DFT results

Crystal & Symmetry & Functional & Remark & Result \\
\hline
Nd2Ga2Se & R-3m, rhombohedral & r²SCAN & without scattering by electrons; metallic, and in good metals electrons carry most of the heat; the lattice part leaves out scattering by electrons, so may be too high & κL along a at room temperature (BTE, r2SCAN) 11.22 W m-1 K-1; b-axis lattice thermal conductivity at room temperature from the Boltzmann transport equation with r2SCAN 11.22 W m-1 K-1; c-axis phonon thermal conductivity κph at room temperature (Boltzmann transport equation, r²SCAN meta-GGA) 7.54 W m-1 K-1; directionally averaged lattice thermal conductivity κl at room temperature for a monoisotopic composition (Peierls–Boltzmann equation, r2SCAN) 10.54 W m-1 K-1; largest principal value of the r2SCAN BTE lattice thermal conductivity tensor at room temperature 11.22 W m-1 K-1 \\
NaMg2F5 & Cmcm, orthorhombic & r²SCAN & - & κL along a at room temperature (BTE, r2SCAN) 5.85 W m-1 K-1; b-axis lattice thermal conductivity at room temperature from the Boltzmann transport equation with r2SCAN 3.82 W m-1 K-1; c-axis phonon thermal conductivity κph at room temperature (Boltzmann transport equation, r²SCAN meta-GGA) 4.73 W m-1 K-1; phonon MFP at 50% of cumulative κL at room temperature from the Boltzmann transport equation with r2SCAN 9.9 nm; directionally averaged lattice thermal conductivity κl at room temperature for a monoisotopic composition (Peierls–Boltzmann equation, r2SCAN) 4.81 W m-1 K-1; four-phonon (4ph) share of scattering among the phonons responsible for heat transport at room temperature from the Peierls–Boltzmann equation in r2SCAN 13.7 % \\
rock-salt BaPo & - & r²SCAN & - & κL along a at room temperature (BTE, r2SCAN) 5.60 W m-1 K-1; b-axis lattice thermal conductivity at room temperature from the Boltzmann transport equation with r2SCAN 5.60 W m-1 K-1; c-axis phonon thermal conductivity κph at room temperature (Boltzmann transport equation, r²SCAN meta-GGA) 5.60 W m-1 K-1; phonon MFP at 50% of cumulative κL at room temperature from the Boltzmann transport equation with r2SCAN 31.2 nm; directionally averaged lattice thermal conductivity κl at room temperature for a monoisotopic composition (Peierls–Boltzmann equation, r2SCAN) 5.61 W m-1 K-1; four-phonon (4ph) share of scattering among the phonons responsible for heat transport at room temperature from the Peierls–Boltzmann equation in r2SCAN 18.6 % \\
wolframite-type ScNbO4 & P2/c & r²SCAN & - & κL along a at room temperature (BTE, r2SCAN) 8.79 W m-1 K-1; b-axis lattice thermal conductivity at room temperature from the Boltzmann transport equation with r2SCAN 5.69 W m-1 K-1; c-axis phonon thermal conductivity κph at room temperature (Boltzmann transport equation, r²SCAN meta-GGA) 10.44 W m-1 K-1; phonon MFP at 50% of cumulative κL at room temperature from the Boltzmann transport equation with r2SCAN 22.7 nm; directionally averaged lattice thermal conductivity κl at room temperature for a monoisotopic composition (Peierls–Boltzmann equation, r2SCAN) 8.31 W m-1 K-1; four-phonon (4ph) share of scattering among the phonons responsible for heat transport at room temperature from the Peierls–Boltzmann equation in r2SCAN 3.8 % \\
SrSbO2Cl & Cmcm, orthorhombic & r²SCAN+rVV10 & - & κL along a at room temperature (BTE, r2SCAN) 3.99 W m-1 K-1; b-axis lattice thermal conductivity at room temperature from the Boltzmann transport equation with r2SCAN 2.23 W m-1 K-1; c-axis phonon thermal conductivity κph at room temperature (Boltzmann transport equation, r²SCAN meta-GGA) 9.63 W m-1 K-1; phonon MFP at 50% of cumulative κL at room temperature from the Boltzmann transport equation with r2SCAN 20.6 nm; directionally averaged lattice thermal conductivity κl at room temperature for a monoisotopic composition (Peierls–Boltzmann equation, r2SCAN) 5.32 W m-1 K-1; four-phonon (4ph) share of scattering among the phonons responsible for heat transport at room temperature from the Peierls–Boltzmann equation in r2SCAN 8.4 % \\
Cd4BeSe5 & I-4, tetragonal & r²SCAN & - & κL along a at room temperature (BTE, r2SCAN) 4.51 W m-1 K-1; b-axis lattice thermal conductivity at room temperature from the Boltzmann transport equation with r2SCAN 4.51 W m-1 K-1; c-axis phonon thermal conductivity κph at room temperature (Boltzmann transport equation, r²SCAN meta-GGA) 3.79 W m-1 K-1; phonon MFP at 50% of cumulative κL at room temperature from the Boltzmann transport equation with r2SCAN 177.6 nm; directionally averaged lattice thermal conductivity κl at room temperature for a monoisotopic composition (Peierls–Boltzmann equation, r2SCAN) 4.33 W m-1 K-1; four-phonon (4ph) share of scattering among the phonons responsible for heat transport at room temperature from the Peierls–Boltzmann equation in r2SCAN 16.0 % \\
AgZn2InTe4 & I-42m, tetragonal & r²SCAN & - & κL along a at room temperature (BTE, r2SCAN) 3.85 W m-1 K-1; b-axis lattice thermal conductivity at room temperature from the Boltzmann transport equation with r2SCAN 3.85 W m-1 K-1; c-axis phonon thermal conductivity κph at room temperature (Boltzmann transport equation, r²SCAN meta-GGA) 3.62 W m-1 K-1; phonon MFP at 50% of cumulative κL at room temperature from the Boltzmann transport equation with r2SCAN 111.0 nm; directionally averaged lattice thermal conductivity κl at room temperature for a monoisotopic composition (Peierls–Boltzmann equation, r2SCAN) 3.80 W m-1 K-1; four-phonon (4ph) share of scattering among the phonons responsible for heat transport at room temperature from the Peierls–Boltzmann equation in r2SCAN 21.2 % \\
La2W2O9 & P-1, triclinic & r²SCAN & - & κL along a at room temperature (BTE, r2SCAN) 1.98 W m-1 K-1; b-axis lattice thermal conductivity at room temperature from the Boltzmann transport equation with r2SCAN 1.51 W m-1 K-1; c-axis phonon thermal conductivity κph at room temperature (Boltzmann transport equation, r²SCAN meta-GGA) 1.80 W m-1 K-1; phonon MFP at 50% of cumulative κL at room temperature from the Boltzmann transport equation with r2SCAN 10.2 nm; directionally averaged lattice thermal conductivity κl at room temperature for a monoisotopic composition (Peierls–Boltzmann equation, r2SCAN) 1.80 W m-1 K-1; four-phonon (4ph) share of scattering among the phonons responsible for heat transport at room temperature from the Peierls–Boltzmann equation in r2SCAN 8.0 % \\